{"formula": "B3NP2", "sg": "Imm2", "case": "[010] axis strained uniaxially by -3%", "xc": "r2SCAN meta-GGA", "volume [Å³/atom]": 9.4}